{"compound": "ScBiRu2O6", "space_group": "R3", "system": "neutral O vacancy (3-fold site), 30-atom cell", "method": "DFT-r2SCAN", "remark": "doubtful: the average over energy may be far from the value at the Fermi level itself, and can even change the other way", "N(E) within ~0.4 eV of EF [states/eV per atom]": 0.677}